{"compound": "NdYS3", "space_group": "#62", "method": "DFT-r2SCAN", "minimum yttrium–sulfur bond distance d_min [Å]": 2.74, "minimum neodymium–sulfur bond distance d_min [Å]": 2.82}
{"compound": "IrZn3", "space_group": "#59", "method": "DFT-r2SCAN", "minimum Zn–Zn interatomic distance [Å]": 2.58, "minimum iridium–zinc bond distance d_min [Å]": 2.61}
{"compound": "Cs2AgHoCl6", "space_group": "#225", "method": "r2SCAN+rVV10", "minimum holmium–chlorine bond distance d_min [Å]": 2.60, "minimum silver–chlorine bond distance d_min [Å]": 2.70, "minimum cesium–chlorine bond distance d_min [Å]": 3.75}
{"compound": "KCuPd2F8", "space_group": "#2", "method": "DFT-r2SCAN", "minimum copper–fluorine bond distance d_min [Å]": 1.89, "minimum palladium–fluorine bond distance d_min [Å]": 1.93, "minimum potassium–fluorine bond distance d_min [Å]": 2.54}
{"compound": "NaPuO(AsO4)", "space_group": "#15", "method": "DFT-r2SCAN", "minimum arsenic–oxygen bond distance d_min [Å]": 1.69, "minimum plutonium–oxygen bond distance d_min [Å]": 2.10, "minimum sodium–oxygen bond distance d_min [Å]": 2.32}
{"compound": "CaZn2TeO6", "space_group": "#146", "method": "DFT-r2SCAN", "minimum tellurium–oxygen bond distance d_min [Å]": 1.93, "minimum zinc–oxygen bond distance d_min [Å]": 1.96, "minimum calcium–oxygen bond distance d_min [Å]": 2.26}
{"compound": "CuScW2O8", "space_group": "#15", "method": "DFT-r2SCAN", "minimum tungsten–oxygen bond distance d_min [Å]": 1.80, "minimum scandium–oxygen bond distance d_min [Å]": 2.07, "minimum copper–oxygen bond distance d_min [Å]": 2.09}
{"compound": "Pt3AlSi5", "space_group": "#15", "method": "DFT-r2SCAN", "minimum platinum–silicon bond distance d_min [Å]": 2.48, "minimum platinum–aluminum bond distance d_min [Å]": 2.52}
{"compound": "La5PSe4", "space_group": "I4/mmm", "method": "r2SCAN+rVV10", "minimum lanthanum–phosphorus bond distance d_min [Å]": 2.93, "minimum lanthanum–selenium bond distance d_min [Å]": 3.04}
{"compound": "Na2PuO3", "space_group": "#15", "method": "DFT-r2SCAN", "minimum plutonium–oxygen bond distance d_min [Å]": 2.23, "minimum sodium–oxygen bond distance d_min [Å]": 2.38}
{"compound": "BaNiPdSb2", "space_group": "#119", "method": "DFT-r2SCAN", "minimum nickel–antimony bond distance d_min [Å]": 2.62, "minimum palladium–antimony bond distance d_min [Å]": 2.62, "minimum barium–nickel bond distance d_min [Å]": 3.62}
{"compound": "Hf2TaZn6", "space_group": "P6/mmm", "method": "DFT-r2SCAN", "minimum Zn–Zn interatomic distance [Å]": 2.43, "minimum tantalum–zinc bond distance d_min [Å]": 2.87, "minimum hafnium–zinc bond distance d_min [Å]": 2.90}